DFT results

Calculations on the Ni_i defect in hexagonal gallium(III) nitride (charge +1, spin 1/2, about Cs symmetry, nucleus: Ga with 4 N at 1.90 to 2.10 Å and 1 Ni at 2.31 Å, 2.31 Å from the atom with the most spin, mean of 2 alike) with PBEsol on HSE06 geometries (remark: the isotropic part lacks core polarization) yield a Fermi contact term for ⁶⁹Ga of -29.8 MHz and an anisotropic part (A∥ − a_iso)/2 of the ⁶⁹Ga hyperfine interaction of 2.87 MHz.